First-principles data

| Crystal | Case | Functional | Newly formed O–H bond distance in the product state [angstrom] |
|---|---|---|---|
| (0001) face of alpha-quartz SiO2 bearing 9.7 geminal silanols per square nanometer | etch step (*O)SiCl3 + HF(g) → *OH + SiCl3F(g) (HF breaking the last Si-O back bond; once the site has reacted with 1 HCl), supercell cross-section 1.44 nm² | r²SCAN+rVV10 | 0.98 |